## Ta(110)/wz-AlN(0001)/Ta(110) heterostructure under short-circuit conditions, 8 cation planes thick, bcc Ta strained to fit the film, abrupt single-domain model, at the interface that the polarization points toward
r²SCAN+rVV10 results
remark: not checked against measurements
surface density of contacts between the film's Al and the electrode's Ta: 36.0 per nm²
minimum Al(film)–Ta(electrode) interatomic distance d_min: 2.90 angstrom
mean separation of film Al and electrode Ta atoms in contact across the interface: 3.07 angstrom